Simulation summary

* MoReS2Te2 (space group Imm2), +1% biaxial strain in the (010) plane: r²SCAN lattice constant a 7.085 Å, lattice constant b 7.284 Å, lattice constant c 10.43 Å, density 7.422 g/cm³, mean distance to the nearest neighbour 2.499 Å, shortest distance from Re to its first shell of neighbours 2.343 Å